Calculated properties

At the r2SCAN level, interstitial Ir in monoclinic HfO2 (space group P21/c) (charge -1) (remark: such values missed their lab check, which had only other elements; the frozen core may make Hf's shifts 10 to 20% too large) shows an initial-state Hf 4f BE shift vs. pristine bulk (one atom at 2.6 Å from the defect center, lower-valued of 2 distinct environments there) of -0.44 eV, an initial-state chemical shift of the hafnium 4f binding energy, referenced to the perfect lattice, for the atom with the higher value of 2 distinct kinds lying 2.6 Å from the centre of the defect of -0.38 eV, an initial-state Hf 4f BE shift vs. pristine bulk (one atom at 2.7 Å from the defect center, lower-valued of 2 distinct environments there) of -0.43 eV, an initial-state chemical shift of the hafnium 4f binding energy, referenced to the perfect lattice, for the atom with the higher value of 2 distinct kinds lying 2.7 Å from the centre of the defect of -0.20 eV, an initial-state ΔBE(Hf 4f) vs. defect-free crystal (single atom at r = 2.8 Å from defect center) of -0.32 eV and an initial-state ΔBE(Hf 4f) vs. defect-free crystal (single atom at r = 2.9 Å from defect center) of -0.01 eV.